DFT results

| Formula | Symmetry | Case | Method | Remark | Calculated energy gap E_g with the separation across the cleavage plane rigidly increased by 0.15 Å [eV] | Calculated energy gap E_g with the separation across the cleavage plane rigidly increased by 0.3 Å [eV] | Calculated energy gap E_g with the separation across the cleavage plane rigidly increased by 0.45 Å [eV] | Calculated energy gap E_g with the separation across the cleavage plane rigidly increased by 0.6 Å [eV] | Calculated energy gap E_g with the separation across the cleavage plane rigidly increased by 0.8 Å [eV] | Calculated energy gap E_g with the separation across the cleavage plane rigidly increased by 1.05 Å [eV] |
|---|---|---|---|---|---|---|---|---|---|---|
| AlN | P63mc | cleavage on the (10-14) plane, wurtzite phase, 0.38 Å gap between the atomic planes at the cut, both surfaces ending in Al | r2SCAN | on a k-mesh that may miss the band edges | 4.85 | 4.32 | 3.64 | 2.94 | 2.06 | 1.09 |